At the DFT-r2SCAN level, the (131) surface of Nb5Ga [Cmmm] shows a surface energy of 2.17 J/m².
At the DFT-r2SCAN level, the (211) face of GeIn4Sb2Te [I-42m] shows a surface energy of 0.51 J/m².
At the r2SCAN+rVV10 level, the (001) face of FeLaSi [P4/nmm] shows a surface energy of 0.62 J/m².
According to DFT-r2SCAN, the (011) face of Hf2IrNZr [Cmcm] has a surface energy of 2.17 J/m².
According to DFT-r2SCAN, the (11-20) face of La4MnOS6 [P63mc] has a surface energy of 0.75 J/m².
According to DFT-r2SCAN, the (011) face of BCo2Fe [Pnma] has a surface energy of 2.67 J/m².
According to DFT-r2SCAN, the (21-30) face of CTb2Te [P63/mmc] has a surface energy of 0.89 J/m².
According to r2SCAN+rVV10, the (10-11) face of BiNaSe2 [R-3m] has a surface energy of 0.52 J/m².
According to r2SCAN+rVV10, the (101) face of Cu2SiTe4Zn [I-4] has a surface energy of 0.53 J/m².
According to r2SCAN+D4, the (01-18) face of Cu2SeY2 [R-3m] has a surface energy of 1.14 J/m².
According to r2SCAN+rVV10, the (001) face of As2CuGa3Te2 [C2] has a surface energy of 0.68 J/m².
According to r2SCAN+rVV10, the (101) face of AsC2F13S [P21/c] (remark: perhaps lowered by a distortion) has a surface energy of 0.12 J/m².
At the r2SCAN+U+rVV10 level, the (11-21) surface of Sr3Fe3SbSi2O14 [P321] (remark: may be polar) shows a surface energy of 1.30 J/m².
At the DFT-r2SCAN level, the (12-32) face of CrO6Sc3 [R-3] shows a surface energy of 1.70 J/m².
At the r2SCAN+rVV10 level, the (210) surface of orthorhombic MgSiN2 [Pna21] (remark: may be polar) shows a surface energy of 2.52 J/m².
At the DFT-r2SCAN level, the (100) face of Dy3InMg [Cmcm] shows a surface energy of 1.02 J/m².
At the r2SCAN+rVV10 level, the (10-14) face of AgSb3 [R-3m] shows a surface energy of 0.52 J/m².
At the DFT-r2SCAN level, the (21-31) face of Ga3Ni4Si [R3] (no spin) shows a surface energy of 1.53 J/m².
At the DFT-r2SCAN level, the (21-37) face of CoFe6 [R-3m] shows a surface energy of 2.70 J/m².
At the r2SCAN+rVV10 level, the (100) surface of Mg7Au2In [I4/mmm] shows a surface energy of 0.96 J/m².
According to DFT-r2SCAN, the (110) face of strontium scandate (SrSc2O4) [Cmcm] has a surface energy of 1.11 J/m².
At the DFT-r2SCAN level, the (10-10) face of HfNi6Ta [P-6m2] (no spin) shows a surface energy of 2.38 J/m².
According to DFT-r2SCAN, the (100) face of NbRbS5 [P21/c] has a surface energy of 0.10 J/m².
According to DFT-r2SCAN, the (112) face of SnSr2 [Pnma] has a surface energy of 0.63 J/m².